Computed values

compound	symmetry	theory	result
CoO2	C2/m	r²SCAN+U+rVV10	Co RMS displacement per axis at 298 K 0.069 Å; O RMS displacement per axis at 298 K 0.079 Å
Rh3VS4	P-43m	DFT (r2SCAN)	Rh RMS displacement per axis at 298 K 0.127 Å; V RMS displacement per axis at 298 K 0.089 Å; S RMS displacement per axis at 298 K 0.119 Å
TaSe2	R-3m	r²SCAN+rVV10	Ta RMS displacement per axis at 298 K 0.082 Å; Se RMS displacement per axis at 298 K 0.080 Å
BiNiIO6	P-31c	DFT (r2SCAN)	Bi RMS displacement per axis at 298 K 0.079 Å; Ni RMS displacement per axis at 298 K 0.072 Å; I RMS displacement per axis at 298 K 0.060 Å; O RMS displacement per axis at 298 K 0.089 Å
MgZnPdF6	P-31c	DFT (r2SCAN)	Mg RMS displacement per axis at 298 K 0.086 Å; Zn RMS displacement per axis at 298 K 0.088 Å; Pd RMS displacement per axis at 298 K 0.075 Å; F RMS displacement per axis at 298 K 0.102 Å
LaAgGeTe3	P21/m	r²SCAN+rVV10	Ag RMS displacement per axis at 298 K 0.134 Å; La RMS displacement per axis at 298 K 0.100 Å; Ge RMS displacement per axis at 298 K 0.136 Å; Te RMS displacement per axis at 298 K 0.106 Å
NaPr(SeO4)2	P-1	DFT (r2SCAN)	Na RMS displacement per axis at 298 K 0.164 Å; Pr RMS displacement per axis at 298 K 0.083 Å; Se RMS displacement per axis at 298 K 0.088 Å; O RMS displacement per axis at 298 K 0.122 Å
K2MgV2O7	P42/mnm	DFT (r2SCAN)	K RMS displacement per axis at 298 K 0.166 Å; Mg RMS displacement per axis at 298 K 0.109 Å; V RMS displacement per axis at 298 K 0.099 Å; O RMS displacement per axis at 298 K 0.135 Å
MgIn2S4	I-42m	r²SCAN+rVV10	Mg RMS displacement per axis at 298 K 0.123 Å; In RMS displacement per axis at 298 K 0.113 Å; S RMS displacement per axis at 298 K 0.116 Å
Cu2ZnMnTe4	I-42m	r²SCAN+rVV10	Cu RMS displacement per axis at 298 K 0.150 Å; Zn RMS displacement per axis at 298 K 0.152 Å; Mn RMS displacement per axis at 298 K 0.144 Å; Te RMS displacement per axis at 298 K 0.138 Å
DyMoO4F	P21/c	DFT (r2SCAN)	Dy RMS displacement per axis at 298 K 0.074 Å; Mo RMS displacement per axis at 298 K 0.076 Å; O RMS displacement per axis at 298 K 0.103 Å; F RMS displacement per axis at 298 K 0.108 Å
Ba3P4O13	P-1	DFT (r2SCAN)	Ba RMS displacement per axis at 298 K 0.106 Å; P RMS displacement per axis at 298 K 0.091 Å; O RMS displacement per axis at 298 K 0.125 Å